First-principles data

compound & system & functional & remark & average bond distance in metal layer 7 counting from the positively polarised surface [angstrom] & average bond distance in metal layer 8 counting from the positively polarised surface [angstrom] \\
\hline
unsupported 8-cation-layer (101) slab cleaved from ferroelectric o-HfO$_2$ (Pca21) & polar along c, 1×2 lateral cell, O²⁻ excess on the positive face and equal deficit on the negative face, each 1 per 73 Å² & r2SCAN+rVV10 & not checked against measurements & 2.115 & 2.061 \\